{"formula": "ordered Cs0.5K1.5Se3", "sg": "Cm", "xc": "PBEsol", "calculated VBM–CBM gap [eV]": 0.71}
{"formula": "ordered AlP0.5As0.5", "sg": "P3m1", "case": "V_As⁰ defect (site 2 of 2), 32-atom cell", "xc": "r2SCAN0", "remark": "doubtful", "calculated largest eigenvalue gap in the neighborhood of the Fermi level [eV]": 0.858, "net magnetic moment of the simulation cell (spin only) [μ_B]": 0.500, "highest spin magnetic moment among all atomic sites [μ_B]": 0.050}
{"formula": "ordered Ge0.5Si0.5O2", "sg": "P2/c", "case": "V_Ge⁰ defect, 24-atom cell", "xc": "PBE", "calculated largest eigenvalue gap in the neighborhood of the Fermi level [eV]": 2.659, "calculated HOMO-LUMO gap [eV]": 0.000}
{"formula": "PbSe3Ti", "sg": "R3m", "xc": "r2SCAN+rVV10", "density of states N(E) averaged over approximately EF ± 0.4 eV [states/eV per atom]": 0.391}